## tetragonal RuV$_5$Ge$_2$ (P$\bar{4}$m2)
r²SCAN results
near-Fermi-level density of states (DOS, window half-width ≈ 0.2 eV): 0.516 states/eV per atom

## hexagonal Mn$_3$GeN$_2$ (P6$_3$/mmc)
PBEsol+DMFT results
maximum long-time d-shell magnetic moment in the paramagnetic phase: 4.129 μB
maximum short-time (τ = 0) d-shell moment: 4.247 μB

## trigonal FeAcNaH$_6$ (P3m1)
HSE06 results
ΔH$_f$: -0.4 eV atom⁻¹

## RhNiP (P4/nmm)
HSE06 results
calculated band gap E$_g$: 0.0 eV

## Y2Zn2Cd (P4/mbm)
HSEsol results
V/N: 22 Å3/atom

## orthorhombic MnGe$_2$SeTe$_2$ (Immm)
r²SCAN results
remark: not the ground state
V/N: 25 Å3/atom

## CsInI₃ (R3̄, #148), -0.75% (0001) biaxial strain
PBEsol results
out-of-plane strain ε$_⊥$ for the (0001) orientation: 0.932 %

## monoclinic C$_2$H$_8$MgN$_2$O$_4$S$_2$ (P2$_1$/c), at 2 GPa
rVV10 results
calculated minimum direct band gap: 3.817 eV

## hexagonal TiFeAs (P$\bar{6}$2m)
rSCAN results
remark: doubtful: it relaxed to a cell whose proportions differ from the given one's by over 8%
near-Fermi-level density of states (DOS, window half-width ≈ 0.2 eV): 0.734 states/eV per atom
spin polarisation of the electronic states near the Fermi level: -20.10 %
largest atomic spin magnetic moment: 2.805 μB

## orthorhombic Ti$_3$TaC$_2$Ge$_2$ (Pmm2), -0.8% uniaxial strain along [001]
PBEsol results
V/N: 14 Å3/atom

## Si3CSe8 (C2)
PBEsol results
remark: without LO-TO splitting
highest optical phonon frequency at Γ: 636 cm⁻¹

## Sn8Ge3Pb5 (Pm)
SG4 results
remark: doubtful: it includes the strain energy of another functional's geometry
ΔH$_f$: 0.2 eV atom⁻¹

## stannite CdCu$_2$SiTe$_4$
WC results
calculated band gap E$_g$: 0.4 eV

## hexagonal GaRu$_3$Ge$_2$ (P6/mmm)
MACE-MPA-0 (machine-learned potential) results
V/N: 17 Å3/atom

## YIn3AlN5 (R3m)
r²SCAN+D3(BJ)-ATM results
remark: doubtful
average electronic part of the relative permittivity: 7.029
zero-frequency electronic refractive index (directional average): 2.651

## rhombohedral GaAl (R$\bar{3}$m), -1% biaxial strain in the (0001) plane
r²SCAN results
near-Fermi-level density of states (DOS, window half-width ≈ 0.2 eV): 0.369 states/eV per atom
mean magnitude of the group velocity on the Fermi surface: 14.96 10⁵ m/s